DFT results

DFT-r2SCAN predicts that Mn2PtGe (P4/mmm, #123) has a ΔHf of -0.38 eV per atom. DFT-PBEsol predicts that HfGeN2O (I4mm) has a ΔHf of -1.26 eV per atom. DFT (LDA) gives WPt5 (P-62m, #189) (remark: doubtful: it includes the strain energy of another functional's geometry) a ΔHf of -0.20 eV per atom. r²SCAN+SOC predicts that BeCd2Hg2Se5 (I-4m2, #119) has a ΔHf of -0.55 eV per atom. SevenNet-l3i5 (machine-learned potential) predicts that BaPbZnO2Br2 (Cm, #8) has a ΔHf of -1.68 eV per atom. rev-vdW-DF2 predicts that AlInGaBAs4 (Pm, #6) (remark: doubtful: it includes the strain energy of another functional's geometry) has a ΔHf of -0.11 eV per atom. SevenNet-l3i5 (machine-learned potential) gives Ca2O2Br3 (C2/m, #12) a ΔHf of -1.72 eV per atom. OFR2 predicts that VPt (Pm-3m, #221) has a ΔHf of -0.27 eV per atom. HSE06+D3(BJ) gives sodium silicide (NaSi) (P3m1, #156) (remark: doubtful: it includes the strain energy of another functional's geometry) a ΔHf of 0.05 eV per atom. DFT-HSE06 predicts that In2BNAs2 (P3m1, #156) has a ΔHf of 0.05 eV per atom. SevenNet-0 (machine-learned potential) predicts that PrMnSi (P4/nmm, #129) (remark: doubtful: it relaxed to a cell whose proportions differ from the given one's by over 8%) has a ΔHf of -0.52 eV per atom. SevenNet-l3i5 (machine-learned potential) predicts that Pb3HgSn2S6 (C2/m, #12) has a ΔHf of -0.42 eV per atom.